compound  case  theory  remark  result
a-In–Ga–Zn–O with cation ratio In:Ga:Zn = 2:2:1  Ga atom (bonded to 4 O; 2.43 Å from the defect) at interstitial H (charge -1; as a hydroxyl; nearest metals Zn at 2.3 Å, Ga at 2.4 Å, Ga at 2.4 Å, In at 2.8 Å and In at 2.9 Å)  HSE06 on r2SCAN geometries  such values missed their lab check; a learned potential made the glass; it may ionize in a larger cell; metals trap two of the electrons, and in HSE06 such forms are almost never as stable as charge +1  quadrupole interaction constant C_Q of the ⁷¹Ga nucleus 17.1 MHz
the transition state for diffusion of H into the stepped Mo(321) surface  the most weakly bound atom of an adsorbed layer of 14.4 H atoms/nm² (8 per cell), with the others left on the surface, between its most stable site up to 2.15 Å deep and that 2.15 to 4.3 Å deep  rev-vdW-DF2  -  H height above the topmost atoms of the clean surface -3.28 Å; r(H–nearest Mo) 1.77 Å; d(H–H) to the nearest other atom of the adlayer 3.72 Å; net Bader charge of H -0.47 e
gas-phase protolysis WH2Cp2 + N2H4 → WH2(NH2NH)Cp + CpH  -  PBE0-D3(BJ)//ωB97X-D3(BJ)  the same calculation in ωB97M-V missed its lab check on transition metals' reaction enthalpies  ΔHr(T = 298 K) 137.7 kJ mol⁻¹
the gas-phase reaction SiH2(OMe2) → SiH2 + Me2O  -  a collision-limit estimate on PBE0-D3(BJ)  not checked against measurements  log10(k∞,max/s⁻¹) at 200 °C 7.3; log10(k∞,max/s⁻¹) at 300 °C 9.0; log10(k∞,max/s⁻¹) at 400 °C 10.1
gas-phase dissociative ionization e⁻ + MnMe2 → MnMe⁺ + CH3 + 2 e⁻  -  ωB97M-V//ωB97X-D3(BJ)  not checked against measurements  reaction threshold energy from thermochemistry at 0 K 9.42 eV
a-In–Ga–Zn–O with cation ratio In:Ga:Zn = 3:1:1  O atom (neighbours Zn at 2.10 Å (which has 4 O), In at 2.11 Å (6 O), In at 2.11 Å (5 O); 2.42 Å from the defect) at interstitial H (charge 0; as H on metal; nearest metals Zn at 1.7 Å, Zn at 2.0 Å, In at 2.9 Å, In at 3.0 Å and In at 3.2 Å)  LAK on r2SCAN geometries  a learned potential made the glass; the structure isn't a minimum in HSE06; this form is never the stable one in HSE06  isotropic ¹⁷O hyperfine constant a_iso -42.6 MHz; principal ¹⁷O HFCC (smallest in magnitude) -18.4 MHz; principal ¹⁷O HFCC (middle in magnitude) -18.8 MHz; ¹⁷O hyperfine principal value (largest in magnitude) -90.7 MHz
CH3NH(a) → CH3N(a) + H(a) on the Ru(0001) facet  -  harmonic transition-state theory on RPBE//rev-vdW-DF2  -  log10 k_fwd (s⁻¹) at 200 °C 7.4; log10 k_fwd (s⁻¹) at 300 °C 8.4; log10 k_fwd (s⁻¹) at 400 °C 9.2; log10 of the backward rate constant in site⁻¹ s⁻¹ at 300 °C and unit coverages 0.5
tetragonal BaTiO3(001) film (space group P4mm) between two short-circuited RuO2-terminated SrRuO3(001) electrodes  17 cation planes thick, ending in BaO, cubic perovskite SrRuO3 strained to fit the film, abrupt single-domain model, with Sr in place of all the outermost cations at its top interface  r2SCAN+rVV10  not checked against measurements  ΔE (Pup state minus P_down state) -0.02 J m⁻²; top-electrode voltage at which both polarization states are equally stable (to first order) 0.04 V
gas-phase dissociative electron attachment e⁻ + EtCHO → CH3CH2CO⁻ + H  parent molecule: propanal  B2GP-PLYP-D3(BJ)//ωB97X-D3(BJ)  not checked against measurements  reaction threshold energy from thermochemistry at 0 K 3.40 eV
a-In–Ga–Zn–O with cation ratio In:Ga:Zn = 10:1:1  O atom (bonded to 1 In, 1 Ga and 1 Zn at 1.86 to 2.07 Å), undefected host, quenched structure no. 4  r2SCAN meta-GGA  such values missed their lab check; a learned potential made the glass  ¹⁷O QCC (C_Q) 5.56 MHz; EFG asymmetry parameter η 0.29
amorphous MoO3 with an OH density of 4.1 nm⁻², as a model of native Mo oxide  MoCl5 adsorbed, A = 1.46 nm² per cell  r2SCAN+rVV10  not checked against measurements; one patch of a glass that a learned potential made  adsorption energy of the intact molecule, negative when bound -1.14 eV
CuAu-type In0.5Ga0.5As  diffusion of interstitial Zn, an ordered alloy, path: the lowest for long-range travel within one plane, charge +2  r2SCAN meta-GGA  not checked against measurements  migration energy ΔEm 0.73 eV